First-principles data

(010)-oriented TiSnAg2S4 surface (space group Pmn21), d_slab = 13.1 Å | HSE06 | CBM depth below vacuum: 4.08 eV
(100)-oriented CaKAs surface (space group P4/nmm), d_slab = 5.1 Å | HSE06 | CBM depth below vacuum: 1.61 eV
(010)-oriented TmNaS2O8 surface (space group P21/m), d_slab = 10.3 Å | HISS | CBM depth below vacuum: 3.85 eV
(0001)-oriented magnesium bismuthide surface (space group R-3c), d_slab = 14.3 Å | PBEsol | CBM depth below vacuum: 4.66 eV
Ga2Mg2S2Se3 (space group P-3m1), 2D form, 1L nanosheet | TM | CBM depth below vacuum: 3.73 eV
(0001)-oriented InCa3N3 surface (space group P63/m), d_slab = 10.0 Å | r²SCAN+SOC | CBM depth below vacuum: 2.94 eV
NiSiSe, (100)-oriented film, around 8 Å in thickness | MGGAC | CBM depth below vacuum: 4.82 eV
(100)-oriented BiAgSF2 surface (space group Cmcm), d_slab = 5.7 Å | r2SCAN | CBM depth below vacuum: 3.77 eV
1T-hafnium diselenide, 2D form, 2 monolayers | rev-vdW-DF2 | CBM depth below vacuum: 5.21 eV
(100)-oriented In2GeSTe2 surface (space group I4mm), d_slab = 8.4 Å | r2SCAN | CBM depth below vacuum: 4.40 eV
KTaN2 (space group I-42d), (110) surface, 8.2 Å film | r²SCAN+rVV10 | CBM depth below vacuum: 2.46 eV
(100)-oriented GaIn4AsSb4 surface (space group I-4m2), d_slab = 9.0 Å | r2SCAN | CBM depth below vacuum: 3.97 eV
(010)-oriented Ga2In2As3Sb surface (space group Cm), d_slab = 4.2 Å | PBEsol | CBM depth below vacuum: 3.69 eV
Na3Sr3Sb2Bi, (10-10)-oriented film, thickness ≈ 14 Å, indices referred to the ordered cell, Ba substituted for the outermost Sr | vdW-DF3-opt1 | CBM depth below vacuum: 2.27 eV
(100)-oriented ordered Hf0.5Ti0.5S2 surface (space group P21), d_slab = 11.6 Å | PBEsol | CBM depth below vacuum: 5.56 eV
(010)-oriented ScY2N3 surface (space group Immm), d_slab = 4.8 Å | HISS | CBM depth below vacuum: 1.62 eV
CaGe2As2 (space group R-3m), 2D form, 2 monolayers | HSEsol | CBM depth below vacuum: 3.65 eV
PbSnS2 (space group P-3m1), (10-10) surface, 8.3 Å film | HISS | CBM depth below vacuum: 3.86 eV
(11-20)-oriented ordered AlP0.5Sb0.5 surface (space group R3m), d_slab = 10.3 Å | r2SCAN | CBM depth below vacuum: 4.40 eV
(010)-oriented ordered AlAs0.5Sb0.5 surface (space group Pmc21), d_slab = 7.2 Å | r2SCAN | CBM depth below vacuum: 3.90 eV
(010)-oriented gallium tantalate surface (space group Pna21), d_slab = 9.3 Å | PBEsol | CBM depth below vacuum: 4.79 eV
KNaMoO2F4 (space group P4/nmm), (100) surface, 9.0 Å film | PBEsol | CBM depth below vacuum: 5.26 eV
SnGe3C2 (space group P3m1), (11-20) surface, 3.6 Å film | PBEsol | CBM depth below vacuum: 4.48 eV
(11-20)-oriented ilmenite nickel(II) titanate surface, d_slab = 7.5 Å | HISS (remark: not the ground state) | CBM depth below vacuum: 3.81 eV